First-principles data

With rev-vdW-DF2//r²SCAN+rVV10, we obtain for the etch step *InF3 + *O + HF(g) + HF(g) → *InF3-F + *O-H + HF(g) (HF splitting its H-F bond over InF3 and O, with a second HF as the proton's relay) on bixbyite In₂O₃(111) with a fluorinated surface holding 10.1 F per nm² (at a site with one In that starts bonded to O at 2.09, O at 2.17, O at 2.29, F at 2.11, F at 2.16 and F at 2.24 Å, 1.78 nm² cell) (remark: not checked against measurements; the surface has many forms, and lower ones may exist) an energy change on co-adsorbing the two unreacted molecules (negative means bound) of -1.30 eV.
Calculations on platinum interstitial migration in wurtzite ZnO (path: the lowest for long-range travel within one plane, charge +1) with r2SCAN meta-GGA (remark: a rival form or path lies close; the supercell may bias an open shell's anisotropy; not checked against measurements) yield a ΔP_min, lowest principal value of the transition-state elastic dipole tensor less the orientational average of the ground-state one (P > 0 for expansion) of -3.2 eV, a middle principal value of the elastic dipole difference between the transition state and the orientational average of the ground state, positive for expansion of -1.0 eV and a highest principal value of the activation elastic dipole tensor (saddle point minus orientation-averaged ground state, positive for expansion) of 1.8 eV.
With r²SCAN ΔSCF on r²SCAN+rVV10 geometries, we obtain for a C atom (in C12H30N4W; bonded to 3 H and N; C-N 1.47 Å; one of 3 alike) of reacted W(NtBu)2(NMe2)2 (turned into C12H31N4OW (with OH from the slab, on Hf and O)) on hydroxylated m-HfO₂(1̄11) with terminal and bridging OH coverages of 2.3 and 2.3 nm⁻² (coverage 0.57 per nm²) (remark: its lab check passed, but had no case like this; other products may be lower) a binding energy Eb of the carbon 1s level with respect to the vacuum level of the surface without adsorbates (calibrated to one measured line) of 290.16 eV.
With r²SCAN on r²SCAN+rVV10 geometries, we obtain for a Cl atom (bonded to Hf; one of 2 alike) of intact adsorbed HfCl4 on GaN(101̄0) surface with every topmost Ga capped by one NH₂ and every topmost N by one H (coverage 1.01 per nm²) an initial-state Bader charge of Cl (no core hole) of -0.63 e, a Cl Bader charge (core-hole state, incl. hole charge) of 0.09 e and a Bader electrons gained by the adsorbate upon core-hole creation (overestimates the charge transfer) of 0.16.
With DD-PBE0 on HSE06 geometries, we obtain for manganese at the zirconium position in baddeleyite (ZrO₂) (charge +2, spin 1/2, about C1 symmetry, nucleus: Zr with 7 O at 2.03 to 2.33 Å, 3.94 Å from the atom with the most spin) (remark: the ground state is unsure; may be spin-contaminated) a N↑ − N↓ in the atom's Voronoi cell of 0.021 electrons.
Calculations on a Ga dangling bond (backed by two As and one O) with Si in place of the Ga near the interface of Al2O3 on cation-terminated In0.5Ga0.5As(001) (0.3 Å into the In0.5Ga0.5As from interface 2, the lower cation-terminated (001) face of In0.5Ga0.5As against Al2O3) with HSE06 hybrid DFT (remark: one site in one model; this method missed its lab check) yield an a_iso (115In, atom with the most spin, q = -1) of 6634.5 MHz.
With r2SCAN meta-GGA, we obtain for the recoil ejection of SiCl from the surface of dimerized Si(100) (2×1) with a single Cl chemisorbed on every dimer atom (kick 25° from the outward normal at a random open azimuth to the group SiCl as a whole, which has 3 Si-Si bonds to the surface and whose Si lies 1.94 Å below the highest atom, 1.18 nm² cell at 0 K) (remark: Bader's method divides the host's own bonds unreliably) a q(Si) of the kicked atom (Bader partitioning, before recoil) of 0.67 e and a pre-recoil average Bader net charge of the silicon atoms bonded to it of 0.28 e.
Calculations on gaseous BH3(py) (name: trihydrido(pyridine)boron) with G0W0@ωB97X-D3(BJ)//ωB97X-D3(BJ) yield a negative of the energy of occupied level 7 relative to vacuum, counted from the highest, degenerate levels grouped of 14.4 eV, a negative of the energy of occupied level 8 relative to vacuum, counted from the highest, degenerate levels grouped of 15.0 eV, a negative of the energy of occupied level 9 relative to vacuum, counted from the highest, degenerate levels grouped of 15.9 eV, a negative of the energy of occupied level 10 relative to vacuum, counted from the highest, degenerate levels grouped of 16.8 eV, a negative of the energy of occupied level 11 relative to vacuum, counted from the highest, degenerate levels grouped of 17.1 eV and a negative of the energy of occupied level 12 relative to vacuum, counted from the highest, degenerate levels grouped of 17.3 eV.